First-principles data

- In3CuSb2S2 (P-4m2): LDA (remark: without LO-TO splitting) top zone-centre optical mode 274 cm-1
- TlK2RbI4 (P2/m): vdW-DF-cx V/N 45.1 Å³/atom
- Pd2TiMg (Fm-3m), on the lattice of MgHfPd2: r²SCAN min. optical phonon freq. at Γ (imag. as negative) 71.09 cm-1
- Nb2VCN2 (I4/mmm), on the lattice of TiNb2CN2: r²SCAN D(E) averaged from about 0.2 eV below to about 0.2 eV above E_F 0.511 states/eV per atom
- MgSnO3 (R32): r²SCAN ΔE_f -2.30 eV/atom
- CaAg2 (Imma): HISS min. optical phonon freq. at Γ (imag. as negative) 54.39 cm-1
- yttrium niobate (YNbO4) (P2/c): GGA-PBEsol bulk modulus B_0 161 GPa
- β′-molybdenum trioxide, -2% biaxial strain in the (001) plane: r²SCAN static relative permittivity 46.1 [experiment: unstrained MoO3 (Pnma): static permittivity = 17 (at 1 kHz)]